DFT results

Calculations on the vacancy-vacancy pair (V_O–V_O) in θ-Al₂O₃ (charge -1, spin 1/2, on the O site with 3 Al at a mean 1.83 Å and the O site with 3 Al at a mean 1.79 Å, about C1 symmetry, nucleus: Al with 3 O at 1.81 to 1.91 Å, 2.93 Å from the atom with the most spin) with DD-PBE0 on HSE06 geometries (remark: the isotropic part lacks core polarization) yield a ²⁷Al isotropic hyperfine coupling constant of 26.3 MHz and a b(²⁷Al) = (A_∥ − A_iso)/2 of 16.6 MHz.
Calculations on a Cr-for-Al substitution (Cr_Al) in wurtzite AlN (#186) (charge 0, spin 3/2, about Cs symmetry, nucleus: Al with 4 N at 1.88 to 1.90 Å, 3.03 Å from the atom with the most spin, mean of 2 alike) with PBEsol on HSE06 geometries (remark: the isotropic part lacks core polarization) yield a ²⁷Al isotropic hyperfine coupling constant of 5.21 MHz and a b(²⁷Al) = (A_∥ − A_iso)/2 of 0.76 MHz.